Compound  Symmetry  Functional  Refractive index with the optical electric field at polar angle 21° from the z-axis and azimuthal angle 180° from the x-axis  Refractive index with the optical electric field at polar angle 69° from the z-axis and azimuthal angle 0° from the x-axis  Refractive index for polarisation parallel to the b-axis
TeOF2  No. 4  r2SCAN and r2SCAN+rVV10  1.776  1.806  1.821